{"compound": "PtIn2", "space_group": "Fm-3m", "system": "Ga substituting for In, 1 in 16", "method": "LDA", "density of states N(E) averaged over approximately EF ± 0.4 eV [states/eV per atom]": 0.425}
{"compound": "Fe6GaGe", "space_group": "P-6m2", "method": "AM05", "density of states N(E) averaged over approximately EF ± 0.4 eV [states/eV per atom]": 0.768, "spin polarisation near the Fermi level [%]": -24.67, "largest on-site spin moment [Bohr magnetons]": 2.211}
{"compound": "La2Si2O7", "space_group": "C2/m", "system": "(110) surface, 17.0 Å film", "method": "r2SCAN", "electron affinity (EA) [eV]": 1.05}
{"compound": "CdTe₄Zn₃", "space_group": "Pmm2", "system": "neutral Te vacancy defect (next to 2 Cd and 2 Zn), 32-atom supercell, referenced to the pure elements", "method": "vdW-DF3-opt2", "remark": "doubtful: it includes the strain energy of another functional's geometry", "energy of formation [eV]": 2.08}
{"compound": "Ga₆InN₇", "space_group": "R3", "system": "O-on-N substitution (site 1 of 3), site fraction 1/14", "method": "HSE06", "calculated largest energy gap near the Fermi level [eV]": 2.050, "calculated energy gap between occupied and unoccupied states [eV]": 0.000}
{"compound": "CrLiSe₂", "system": "(112̄0)-cut slab, ~7 Å thick ({110} of the parent cubic lattice), outermost Li replaced by Cu", "method": "PBEsol", "⟨dNN⟩ [Å]": 2.399, "thickness d from the bottommost to the topmost atom [Å]": 5.745, "nearest-neighbor distance between a substituted site and the rest of the film [Å]": 2.307}
{"compound": "Ca4PdIn", "space_group": "C2/c", "method": "r2SCAN", "volume [Å^3/atom]": 30.5}
{"compound": "BeCl₃Cs (110)", "space_group": "C2/m", "system": "20.9 Å thick film", "method": "HSE12", "remark": "doubtful: it includes the strain energy of another functional's geometry", "γ_surf [J m⁻²]": 0.10}
{"compound": "Al₃Fe₄Mn (110)", "space_group": "P4/mmm", "system": "4.0 Å thick film", "method": "PBEsol", "magnetization M [Bohr magnetons per atom]": 1.41}
{"compound": "C₆Hf₅Sc (010)", "space_group": "C2/m", "system": "9.8 Å thick film", "method": "r2SCAN", "density of states N(E) averaged over approximately EF ± 0.2 eV [states/eV per atom]": 0.349}
{"compound": "L12 InPt₃", "method": "TM", "density of states N(E) averaged over approximately EF ± 0.4 eV [states/eV per atom]": 0.703}
{"compound": "ZrNi2Sn", "space_group": "Fm-3m", "system": "(110) surface, 8.8 Å film", "method": "r2SCAN", "work function Φ [eV]": 4.06}
{"compound": "ilmenite-type GeO₃Zn", "method": "HSE06", "ΔEf [eV/atom]": -1.64}
{"compound": "IrNi₂ (001)", "space_group": "I4/mmm", "system": "20.6 Å thick film", "method": "HSE06", "work function Φ [eV]": 4.79}
{"compound": "Ge₂LaNi₂Ti (112̄0)", "space_group": "P3̄m1", "system": "6.1 Å thick film", "method": "r2SCAN", "density of states N(E) averaged over approximately EF ± 0.2 eV [states/eV per atom]": 1.016}
{"compound": "Mg3BeCd2Se6", "space_group": "P1", "method": "r2SCAN", "effective mass of electrons [m_0]": 0.19}
{"compound": "Al₄As₂NP", "space_group": "Pmm2", "method": "LDA", "density of states N(E) averaged over approximately EF ± 0.4 eV [states/eV per atom]": 0.047}
{"compound": "CeHg (110)", "space_group": "Pm3̄m", "system": "8.0 Å thick film", "method": "r2SCAN+SOC", "density of states N(E) averaged over approximately EF ± 0.2 eV [states/eV per atom]": 1.312, "largest on-site spin moment [Bohr magnetons]": 1.248, "largest orbital moment magnitude on any atom [Bohr magnetons]": 0.239}
{"compound": "Al₂InN₆Sc₃", "space_group": "C2/m", "method": "r2SCAN+D3(BJ)", "calculated largest energy gap near the Fermi level [eV]": 1.661, "calculated energy gap between occupied and unoccupied states [eV]": 1.661}
{"compound": "PtS₄Se₃Y₈", "space_group": "R3̄m", "system": "neutral Se on the S site (site 1 of 2), supercell of 64 atoms", "method": "HSE06", "density of states N(E) averaged over approximately EF ± 0.4 eV [states/eV per atom]": 0.391}
{"compound": "Cu₂S₂SeSi (010)", "space_group": "Imm2", "system": "11.0 Å thick film", "method": "mBEEF", "remark": "doubtful: it includes the strain energy of another functional's geometry", "γ_surf [J m⁻²]": 0.23}
{"compound": "S₇SeSn₂Zr₂", "space_group": "Pm", "system": "nanosheet, 1-layer", "method": "LDA", "IP [eV]": 6.62}
{"compound": "Hg3Zn12S3As2Se10", "space_group": "Cm", "system": "far pair", "method": "PET-OMat-S+D3(BJ) (machine-learned potential)", "binding energy Eb of the defect pair (negative for attraction) [eV]": -0.285}
{"compound": "Al₃RuTi₂", "space_group": "P6₃/mmc", "system": "neutral Ti vacancy defect, 36-atom supercell, referenced to the pure elements", "method": "r2SCAN", "energy of formation [eV]": 2.83}
{"compound": "Al₃HfZr₁₂", "space_group": "P4/mmm", "system": "neutral Hf on the Al site (site 1 of 2), supercell of 32 atoms", "method": "r2SCAN", "avg. 1NN radial relaxation around the defect (+ outward, − inward) [Å]": 0.035, "maximum host-atom displacement Δr_max [Å]": 0.053}
{"compound": "Ba₃NiO₄", "space_group": "R3̄c", "method": "RS-DDH", "calculated largest energy gap near the Fermi level [eV]": 3.675, "calculated energy gap between occupied and unoccupied states [eV]": 3.675, "largest on-site spin moment [Bohr magnetons]": 1.485}
{"compound": "Cu₂In₂Se₅Zn", "space_group": "Cm", "method": "r2SCAN", "ΔEf [eV/atom]": -0.60}
{"compound": "Cl₃CuRb (100)", "space_group": "I4/mcm", "system": "14.1 Å thick film", "method": "PBEsol+D3(BJ)", "remark": "doubtful: it includes the strain energy of another functional's geometry", "γ_surf [J m⁻²]": 0.33}
{"compound": "Cu₂Ni₅", "space_group": "C2/m", "method": "BEEF-vdW", "magnetization M [Bohr magnetons per atom]": 0.33}
{"compound": "GeS₂", "space_group": "Fdd2", "system": "Sn-on-S substitution (site 1 of 3), site fraction 1/24", "method": "r2SCAN", "remark": "doubtful: it relaxed to a cell whose proportions differ from the given one's by over 8%", "substitutional energy [eV]": 1.38}
{"compound": "BiCsRbTl", "system": "(010)-cut slab, about 9 Å thick, orientation given in the ordered crystal's axes, with potassium in place of the outermost rubidium", "method": "HISS+SOC", "calculated E_gap [eV]": 0.00}
{"compound": "AlAs₃Ga₃N", "space_group": "Pmm2", "system": "neutral O at an interstitial site, 32-atom supercell, referenced to the pure elements", "method": "r2SCAN", "energy of formation [eV]": -2.16}